## B19 MoRh (space group Pmma), averaged over orientations, single crystal with fully diffuse surfaces
RPBE + a Boltzmann size-effect model results
remark: not checked against measurements; its bulk resistivity comes from a calculation that missed its lab check; the lattice has imaginary phonons at 295 K in one or more functionals
resistivity at 295 K for a film thickness of 5 nm: 20.4 μΩ cm
resistivity at 295 K for a film thickness of 10 nm: 16.8 μΩ cm
resistivity at 295 K for a film thickness of 20 nm: 15.0 μΩ cm
resistivity at 295 K for a film thickness of 50 nm: 13.9 μΩ cm

## TiAl3-type TaPd$_{3}$, orientation-averaged, single crystal, diffuse surface scattering (p = 0)
PBEsol + a Boltzmann size-effect model results
remark: not checked against measurements; its bulk resistivity comes from a calculation that missed its lab check
resistivity at 295 K for a film thickness of 5 nm: 23.8 μΩ cm
resistivity at 295 K for a film thickness of 10 nm: 17.0 μΩ cm
resistivity at 295 K for a film thickness of 20 nm: 13.3 μΩ cm
resistivity at 295 K for a film thickness of 50 nm: 11.0 μΩ cm

## NbRh$_{3}$ (space group P6$_{3}$/mmc, No. 194), single-crystalline, (10$\bar{1}$1) top surface, I ∥ [$\bar{1}$2$\bar{1}$0], specularity parameter p = 0 at all surfaces
r²SCAN + a Boltzmann size-effect model results
remark: not checked against measurements; its bulk resistivity comes from a calculation that missed its lab check
resistivity at 295 K for a film thickness of 5 nm: 20.6 μΩ cm
resistivity at 295 K for a film thickness of 10 nm: 16.0 μΩ cm
resistivity at 295 K for a film thickness of 20 nm: 13.5 μΩ cm

## LuRh$_{3}$B$_{2}$ (space group P6/mmm, No. 191), J ⟂ [$\bar{1}$2$\bar{1}$0] within the (10$\bar{1}$1) surface plane, single crystal, Fuchs-Sondheimer-type diffuse surfaces with p = 0
r²SCAN + a Boltzmann size-effect model results
remark: not checked against measurements; its bulk resistivity comes from a calculation that missed its lab check
resistivity at 295 K for a film thickness of 5 nm: 102 μΩ cm
resistivity at 295 K for a film thickness of 10 nm: 84.2 μΩ cm
resistivity at 295 K for a film thickness of 20 nm: 74.8 μΩ cm

## Hf$_{2}$Si (dihafnium silicide) (space group I4/mcm, No. 140), single-crystalline, (100) top surface, I ∥ [001], specularity parameter p = 0 at all surfaces
r²SCAN + a Boltzmann size-effect model results
remark: not checked against measurements; its bulk resistivity comes from a calculation that missed its lab check
resistivity at 295 K for a film thickness of 5 nm: 20.5 μΩ cm
resistivity at 295 K for a film thickness of 10 nm: 16.9 μΩ cm
resistivity at 295 K for a film thickness of 20 nm: 15.0 μΩ cm

## HfIr$_{3}$ (space group Pm$\bar{3}$m, No. 221), J ⟂ [001] within the (110) surface plane, single crystal, Fuchs-Sondheimer-type diffuse surfaces with p = 0
r²SCAN + a Boltzmann size-effect model results
remark: not checked against measurements; its bulk resistivity comes from a calculation that missed its lab check
resistivity at 295 K for a film thickness of 5 nm: 17.5 μΩ cm
resistivity at 295 K for a film thickness of 10 nm: 14.3 μΩ cm
resistivity at 295 K for a film thickness of 20 nm: 12.5 μΩ cm

## ScCo2Si2 (space group I4/mmm), (110) top surface, current in that plane and perpendicular to [1-10], single crystal with fully diffuse surfaces
r²SCAN + a Boltzmann size-effect model results
remark: not checked against measurements; its bulk resistivity comes from a calculation that missed its lab check
resistivity at 295 K for a film thickness of 5 nm: 16.1 μΩ cm
resistivity at 295 K for a film thickness of 10 nm: 12.8 μΩ cm
resistivity at 295 K for a film thickness of 20 nm: 10.9 μΩ cm

## MoPt$_{2}$ (space group Immm, No. 71), J ⟂ [010] within the (100) surface plane, single crystal, Fuchs-Sondheimer-type diffuse surfaces with p = 0
PBEsol + a Boltzmann size-effect model results
remark: not checked against measurements; its bulk resistivity comes from a calculation that missed its lab check; the lattice has imaginary phonons at 295 K in one or more functionals
resistivity at 295 K for a film thickness of 5 nm: 42.2 μΩ cm
resistivity at 295 K for a film thickness of 10 nm: 33.6 μΩ cm
resistivity at 295 K for a film thickness of 20 nm: 29.1 μΩ cm

## Mo$_{2}$CoB$_{2}$ (space group Immm, No. 71), J ⟂ [1$\bar{1}$0] within the (111) surface plane, single crystal, Fuchs-Sondheimer-type diffuse surfaces with p = 0
r²SCAN + a Boltzmann size-effect model results
remark: not checked against measurements; its bulk resistivity comes from a calculation that missed its lab check
resistivity at 295 K for a film thickness of 5 nm: 39.4 μΩ cm
resistivity at 295 K for a film thickness of 10 nm: 32.6 μΩ cm
resistivity at 295 K for a film thickness of 20 nm: 29.1 μΩ cm

## PdCd (space group P4/mmm), (101) top surface, current in that plane and perpendicular to [010], single crystal with fully diffuse surfaces
r²SCAN + a Boltzmann size-effect model results
remark: not checked against measurements; its bulk resistivity comes from a calculation that missed its lab check
resistivity at 295 K for a film thickness of 5 nm: 9.18 μΩ cm
resistivity at 295 K for a film thickness of 10 nm: 6.42 μΩ cm
resistivity at 295 K for a film thickness of 20 nm: 4.81 μΩ cm

## NiAs-type IrSn, J ⟂ [0001] within the (11$\bar{2}$0) surface plane, single crystal, Fuchs-Sondheimer-type diffuse surfaces with p = 0
r²SCAN + a Boltzmann size-effect model results
remark: not checked against measurements; its bulk resistivity comes from a calculation that missed its lab check
resistivity at 295 K for a film thickness of 5 nm: 15.4 μΩ cm
resistivity at 295 K for a film thickness of 10 nm: 12.1 μΩ cm
resistivity at 295 K for a film thickness of 20 nm: 10.2 μΩ cm

## D022 niobium trialuminide, Al3Ti-type (D0_22) monocrystal with (100) top facet, current flow in the plane of that facet and normal to [010], zero surface specularity
r²SCAN + a Boltzmann size-effect model results
remark: not checked against measurements; its bulk resistivity comes from a calculation that missed its lab check
resistivity at 295 K for a film thickness of 5 nm: 69.6 μΩ cm
resistivity at 295 K for a film thickness of 10 nm: 49.2 μΩ cm
resistivity at 295 K for a film thickness of 20 nm: 36.9 μΩ cm

## AlB$_{2}$ (aluminum diboride) (space group P6/mmm, No. 191), single-crystalline, (10$\bar{1}$0) top surface, I ∥ [$\bar{1}$2$\bar{1}$0], specularity parameter p = 0 at all surfaces
r²SCAN + a Boltzmann size-effect model results
remark: not checked against measurements; its bulk resistivity comes from a calculation that missed its lab check
resistivity at 295 K for a film thickness of 5 nm: 16.3 μΩ cm
resistivity at 295 K for a film thickness of 10 nm: 10.5 μΩ cm
resistivity at 295 K for a film thickness of 20 nm: 7.34 μΩ cm

## B19 MoIr (space group Pmma), (111) top surface, current in that plane and perpendicular to [1-10], single crystal with fully diffuse surfaces
r²SCAN + a Boltzmann size-effect model results
remark: not checked against measurements; its bulk resistivity comes from a calculation that missed its lab check; the phonons aren't converged
resistivity at 295 K for a film thickness of 5 nm: 18.6 μΩ cm
resistivity at 295 K for a film thickness of 10 nm: 15.0 μΩ cm
resistivity at 295 K for a film thickness of 20 nm: 13.1 μΩ cm

## C54 titanium digermanide (space group Fddd, No. 70), orientation average, monocrystalline, completely diffuse surface scattering, lattice constants a < b < c
PBEsol + a Boltzmann size-effect model results
remark: not checked against measurements; its bulk resistivity comes from a calculation that missed its lab check
resistivity at 295 K for a film thickness of 5 nm: 26.8 μΩ cm
resistivity at 295 K for a film thickness of 10 nm: 20.1 μΩ cm
resistivity at 295 K for a film thickness of 20 nm: 16.5 μΩ cm
resistivity at 295 K for a film thickness of 50 nm: 14.4 μΩ cm

## LuNi$_{2}$Ge$_{2}$ (space group I4/mmm, No. 139), orientation-averaged, single crystal, diffuse surface scattering (p = 0)
RPBE + a Boltzmann size-effect model results
remark: not checked against measurements; its bulk resistivity comes from a calculation that missed its lab check
resistivity at 295 K for a film thickness of 5 nm: 40.0 μΩ cm
resistivity at 295 K for a film thickness of 10 nm: 33.7 μΩ cm
resistivity at 295 K for a film thickness of 20 nm: 30.6 μΩ cm
resistivity at 295 K for a film thickness of 50 nm: 28.8 μΩ cm